First-principles data

We ran HSEsol on the (11$\bar{2}$0) face of trigonal MgZn$_2$SSe$_2$ [P3m1, No. 156] (6.0 Å slab) and found that its ionization potential is 6.51 eV.
We ran HISS on the (110) surface of Fe4ZnGa [C2/m] (7.0 Å film) and found that its density of electronic states g(E) within roughly 0.2 eV on either side of the Fermi level is 0.225 states/eV per atom, its spin polarization near the Fermi level is 7.96 % and its largest local magnetic moment (spin contribution) is 3.111 μB.
When the (100) face of tetragonal LaIr$_2$Al$_2$ [P4/nmm, No. 129] (8.5 Å slab) is calculated with DFT-r2SCAN, the density of electronic states g(E) within roughly 0.2 eV on either side of the Fermi level is 0.574 states/eV per atom.
When the Si$_\text{Al}$ defect (site 1 of 2) in monoclinic Sc$_3$In$_2$Al$_3$N$_8$ [P2/m, No. 10] (site fraction 1/6) is calculated with DFT-PBEsol, the energy of substitution is 1.99 eV.
When tetragonal TiNb$_5$W$_2$Co$_4$ [I4/mmm, No. 139] is calculated with DFT-r2SCAN, the density of electronic states g(E) within roughly 0.4 eV on either side of the Fermi level is 0.686 states/eV per atom, the spin polarization near the Fermi level is 41.89 %, the largest local magnetic moment (spin contribution) is 1.612 μB and the Ti$_3$WCo$_2$–Nb$_3$WCo$_2$ mixing energy (P4/mmm endmembers as reference) is -12.00 meV/atom.
We ran BEEF-vdW on La8P4S3 [C2/m] and found that its mean atomic volume is 28.4 Å³ per atom.
We ran DFT-r2SCAN on the V$_\text{Sr}^{0}$ defect (next to 4 Rh and 4 Si) in tetragonal Sr$_2$Rh$_2$GeSi [P4mm, No. 99] (24-atom supercell) and found that its average outward breathing displacement of the defect's nearest neighbours is -0.001 angstrom and its largest host-atom relaxation distance is 0.051 angstrom.
When a 2D slab of orthorhombic HRhS$_2$ [Pmn2$_1$, No. 31] (2 monolayers) is calculated with r2SCAN+D3(BJ), the electron affinity is 4.90 eV.
When the Rh$_\text{Cd}$ defect in wurtzite-stannite Cu$_2$CdSiS$_4$ (site fraction 1/4) is calculated with WC, the total spin magnetic moment of the cell is 1 μB and the largest local magnetic moment (spin contribution) is 0.567 μB.
We ran DFT-HSE06 on the S$_\text{As}$ defect in tetragonal MgZnSn$_2$As$_4$ [I$\bar{4}$, No. 82] (site fraction 1/16) and found that its calculated largest E$_g$ near the Fermi energy is 0.703 eV and its calculated HOMO-LUMO energy gap ΔE$_{HL}$ is 0.000 eV.
When the Pd$_\text{Al}$ defect (site 2 of 2) in D022 titanium trialuminide (site fraction 1/27) is calculated with DFT-r2SCAN, the unit-cell edge length a is 3.827 angstrom, the lattice constant c is 8.542 angstrom, the mean distance between the dopant and its 12 nearest neighbours is 2.783 angstrom and the relative variation of the volume per atom is -0.047 %.
When the (110) surface of La2InGa [Fm-3m] (10.8 Å film) is calculated with r2SCAN+D3(BJ)-ATM, the specific surface energy is 0.96 J/m2.